- Ca4In5Sn2 [P2/m]: r2SCAN meta-GGA electron occupation of the 5p subshell per tin atom 3.1, DOS-weighted average of E − E_F over occupied Sn 5p states -2.67 eV